Computed values

amorphous indium gallium zinc oxide with an atomic ratio of In:Ga:Zn = 2:3:1, O atom (bonded to 3 In; 3.55 Å from the defect) at an O vacancy (charge 0; the missing O was bonded to 1 In and 3 Ga; nearest metals In at 1.8 Å, Ga at 2.0 Å, Ga at 2.3 Å, Ga at 2.3 Å and Zn at 3.5 Å); r2SCAN meta-GGA (remark: not checked against measurements; a learned potential made the glass; with the core hole its sign may differ); O 1s BE shift (initial state only) vs. mean O BE of the defect-free film -0.62 eV; O 1s BE shift (initial state only, same atom, defective minus pristine) -0.23 eV
amorphous indium gallium zinc oxide with an atomic ratio of In:Ga:Zn = 2:1:1, O atom (bonded to 1 In, 1 Ga and 1 Zn; to 1 In, 1 Ga and 2 Zn without the defect; 3.05 Å from the defect) at an O vacancy (charge +2; the missing O was bonded to 1 In, 2 Ga and 1 Zn; nearest metals Ga at 2.1 Å, Ga at 2.2 Å, In at 2.7 Å, Ga at 3.0 Å and Zn at 3.1 Å); r2SCAN meta-GGA (remark: not checked against measurements; a learned potential made the glass; includes a lasting rearrangement of the glass; without the cell's charged background, about 0.2 eV higher per unit of positive charge; with the core hole its sign may differ); O 1s BE shift (initial state only) vs. mean O BE of the defect-free film 0.21 eV; O 1s BE shift (initial state only, same atom, defective minus pristine) -0.09 eV
amorphous indium gallium zinc oxide with an atomic ratio of In:Ga:Zn = 5:1:3, O atom (bonded to 4 In; to 3 In without the defect; 3.93 Å from the defect) at an O vacancy holding one H (charge +1; as H on metal; the missing O was bonded to 3 In and 1 Zn; nearest metals In at 2.0 Å, In at 2.2 Å, Zn at 2.2 Å, In at 2.7 Å and In at 3.5 Å); r2SCAN meta-GGA (remark: not checked against measurements; a learned potential made the glass; without the cell's charged background, about 0.2 eV higher per unit of positive charge; with the core hole its sign may differ); O 1s BE shift (initial state only) vs. mean O BE of the defect-free film 0.16 eV; O 1s BE shift (initial state only, same atom, defective minus pristine) 0.17 eV
InGaZnO4 with an amorphous structure, O atom (bonded to 2 Ga and 1 Zn; 2.75 Å from the defect) at interstitial H (charge -1; as a hydroxyl; nearest metals Ga at 2.5 Å, Ga at 2.5 Å, Zn at 2.6 Å, Zn at 3.0 Å and In at 3.3 Å); r2SCAN meta-GGA (remark: not checked against measurements; a learned potential made the glass; it may ionize in a larger cell; metals trap two of the electrons, and in HSE06 such forms are almost never as stable as charge +1; includes a lasting rearrangement of the glass; without the cell's charged background, about 0.2 eV higher per unit of positive charge; with the core hole its sign may differ); O 1s BE shift (initial state only) vs. mean O BE of the defect-free film 0.25 eV; O 1s BE shift (initial state only, same atom, defective minus pristine) -0.15 eV